Calculated properties

At the r²SCAN+rVV10 level, Sr2PuBr6 [C2/m, monoclinic] shows a shortest Pu–Br bond length of 3.01 Å and a shortest Sr–Br bond length of 3.04 Å.
At the r2SCAN level, TiNb4V [P-1] shows a mean atoms-in-molecules (AIM) basin volume for Ti of 12.3 Å^3, a mean atoms-in-molecules (AIM) basin volume for Nb of 19.2 Å^3 and a mean atoms-in-molecules (AIM) basin volume for V of 14.5 Å^3.
According to r2SCAN, BaSr2WO6 [P2_1/c, monoclinic] has a bulk modulus B of 100 GPa.
At the r2SCAN level, MgCuBi [P63mc] shows an average net Bader charge per Mg atom of 1.57 e, an average net Bader charge per Cu atom of -0.57 e and an average net Bader charge per Bi atom of -1.00 e.
According to r2SCAN, AgZrO(AsO4) [C2/c, monoclinic] has a principal EFG component Vzz at the As site of -1.53 ×10²¹ V/m², an asymmetry parameter η of the As EFG tensor of 0.29, an As NQCC (absolute value) of 11.5 MHz and a highest nuclear quadrupole resonance frequency of arsenic of 5.83 MHz.
According to r2SCAN, Pd3GeSe [Pmc2_1, orthorhombic] has an occupation n_4p per Se atom of 4.4 and a centroid of the occupied Se 4p PDOS (EF = 0) of -4.16 eV.
At the r2SCAN level, Rb7Au4H [C2/m, monoclinic] shows an ωp of 1.79 eV, a √⟨v_F²⟩ of 3.01 ×10⁵ m/s, a ρ0 × λ of 50.7 ×10⁻¹⁶ Ω m², a lowest plasma frequency ωp of 1.60 eV, a largest principal plasma frequency of 1.93 eV and a resistivity × MFP along the best axis of 42.4 ×10⁻¹⁶ Ω m².
At the r2SCAN level, CrNi2Pd [P4/mmm] shows a Ni NQCC (absolute value) of 7.88 MHz, a highest nuclear quadrupole resonance frequency of nickel of 4.29 MHz, a principal EFG component Vzz at the Pd site of -3.29 ×10²¹ V/m², an asymmetry parameter η of the Pd EFG tensor of 0.21, a Pd NQCC (absolute value) of 52.4 MHz and a highest nuclear quadrupole resonance frequency of palladium of 15.6 MHz.